Calculated properties

1. monoclinic K<sub>2</sub>HOCl (No. 11): DFT (PBEsol) (remark: without LO-TO splitting) highest optical phonon frequency at Γ 3647 cm-1
2. tetragonal AuAg<sub>2</sub>In (No. 119): PET-OMat-S (machine-learned potential) (remark: without LO-TO splitting) highest optical phonon frequency at Γ 135 cm-1
3. tetragonal Ta<sub>8</sub>Ag (No. 139): PET-OMAD-S (machine-learned potential) (remark: without LO-TO splitting) highest optical phonon frequency at Γ 162 cm-1
4. orthorhombic Pd<sub>4</sub>Au (No. 71): SevenNet-0 (machine-learned potential) (remark: without LO-TO splitting) highest optical phonon frequency at Γ 158 cm-1
5. rhombohedral MgAu<sub>4</sub>CuAl<sub>2</sub> (No. 166): PET-OMAD-S (machine-learned potential) (remark: without LO-TO splitting) highest optical phonon frequency at Γ 279 cm-1
6. tetragonal Nb<sub>2</sub>Co<sub>2</sub>GaSb (No. 122): SevenNet-l3i5+D3(BJ) (machine-learned potential) (remark: without LO-TO splitting) highest optical phonon frequency at Γ 260 cm-1
7. tetragonal Nb<sub>2</sub>WSi<sub>2</sub> (No. 127): SevenNet-0 (machine-learned potential) (remark: without LO-TO splitting) highest optical phonon frequency at Γ 396 cm-1
8. monoclinic MnPt<sub>2</sub>Cu<sub>6</sub> (No. 12): SevenNet-0 (machine-learned potential) (remark: not the ground state; without LO-TO splitting) highest optical phonon frequency at Γ 210 cm-1
9. tetragonal Mn<sub>2</sub>FeB<sub>2</sub> (No. 127): DFT (PBEsol) (remark: without LO-TO splitting) highest optical phonon frequency at Γ 739 cm-1
10. tetragonal RuIr<sub>2</sub>Co (No. 123): DFT (PBEsol) (remark: without LO-TO splitting) highest optical phonon frequency at Γ 272 cm-1
11. rhombohedral In<sub>5</sub>AsSb<sub>4</sub> (No. 166): DFT (PBEsol) (remark: without LO-TO splitting) highest optical phonon frequency at Γ 122 cm-1
12. monoclinic Mg<sub>2</sub>TaN<sub>3</sub> (No. 12): optPBE-vdW (remark: without LO-TO splitting) highest optical phonon frequency at Γ 699 cm-1
13. Ge5Si (P21/m): DFT (PBEsol) (remark: without LO-TO splitting) highest optical phonon frequency at Γ 387 cm-1
14. orthorhombic MoSeTe (No. 58): PET-MAD-S 1.6+D3(BJ) (machine-learned potential) (remark: without LO-TO splitting) highest optical phonon frequency at Γ 318 cm-1
15. monoclinic Cs<sub>2</sub>GeSeTe (No. 11): SevenNet-0 (machine-learned potential) (remark: without LO-TO splitting) highest optical phonon frequency at Γ 250 cm-1
16. tetragonal LaPdBi<sub>2</sub> (No. 129): PET-OMat-S (machine-learned potential) (remark: without LO-TO splitting) highest optical phonon frequency at Γ 125 cm-1
17. monoclinic Cu<sub>2</sub>CdSiSSe<sub>3</sub> (No. 8): DFT (PBEsol) (remark: without LO-TO splitting) highest optical phonon frequency at Γ 456 cm-1
18. orthorhombic Pb<sub>2</sub>CdSe<sub>2</sub>Te (No. 71): MACE-MPA-0 (machine-learned potential) (remark: without LO-TO splitting) highest optical phonon frequency at Γ 111 cm-1
19. tetragonal Sc<sub>3</sub>HfCu<sub>2</sub> (No. 99): r2SCAN meta-GGA (remark: without LO-TO splitting) highest optical phonon frequency at Γ 215 cm-1
20. SrZnO2 (R-3m): DFT (PBEsol) (remark: without LO-TO splitting) highest optical phonon frequency at Γ 759 cm-1
21. orthorhombic Co<sub>2</sub>PtNi<sub>3</sub> (No. 38): r2SCAN meta-GGA (remark: without LO-TO splitting) highest optical phonon frequency at Γ 274 cm-1
22. rhombohedral Zr<sub>3</sub>TaC<sub>2</sub>N<sub>2</sub> (No. 166): PET-OMAD-S (machine-learned potential) (remark: without LO-TO splitting) highest optical phonon frequency at Γ 661 cm-1
23. tetragonal SrCu<sub>4</sub>Ga<sub>4</sub> (No. 87): PET-OMat-S (machine-learned potential) (remark: without LO-TO splitting) highest optical phonon frequency at Γ 262 cm-1
24. cubic TiPtCuAl (No. 216): PET-OMat-S (machine-learned potential) (remark: without LO-TO splitting) highest optical phonon frequency at Γ 274 cm-1
25. monoclinic Sr<sub>2</sub>In<sub>3</sub>Bi<sub>2</sub> (No. 12): DFT (PBEsol) (remark: without LO-TO splitting) highest optical phonon frequency at Γ 139 cm-1
26. orthorhombic V<sub>2</sub>FeGa (No. 40): DFT (PBEsol) (remark: without LO-TO splitting) highest optical phonon frequency at Γ 318 cm-1
27. Ca3Au9Sn2 (C2/m): PET-MAD-S 1.6 (machine-learned potential) (remark: doubtful: it relaxed to a cell whose proportions differ from the given one's by over 8%; without LO-TO splitting) highest optical phonon frequency at Γ 176 cm-1
28. Pt3Ag2 (I4/mmm): EAM (force field) (remark: without LO-TO splitting) highest optical phonon frequency at Γ 166 cm-1
29. rhombohedral IrCo<sub>2</sub>Pt (No. 166): PET-OMat-S (machine-learned potential) (remark: without LO-TO splitting) highest optical phonon frequency at Γ 246 cm-1
30. hexagonal LaHfGe<sub>3</sub> (No. 194): DFT (PBEsol) (remark: without LO-TO splitting) highest optical phonon frequency at Γ 284 cm-1
31. tetragonal TiPt<sub>7</sub> (No. 139): MEAM (force field) (remark: without LO-TO splitting) highest optical phonon frequency at Γ 295 cm-1
32. InGa3N3As (Cm): DFT (PBEsol) (remark: without LO-TO splitting) highest optical phonon frequency at Γ 546 cm-1